a RhCo8(100) slab (I4/mmm) (7.5 Å film) was studied in GGA-PBEsol, where its E_vac − EF equals 4.53 eV.